Simulation summary

Calculations on solid Ba2(C9H10BN6)4 (C9H10BN6 has SMILES c1cnn([BH-](n2cccn2)n2cccn2)c1) (molecular crystal, space group C2/c, 2 formula units per primitive cell, an ordered model of a disordered crystal) with rev-vdW-DF2 yield a mean Ba–N bond distance of 2.937 angstrom, a mean Ba–C bond distance of 3.182 angstrom, a nearest N–H distance between neighboring molecules of 2.47 angstrom, a nearest C–H distance between neighboring molecules of 2.68 angstrom and a minimum intermolecular H–H distance of 2.14 angstrom.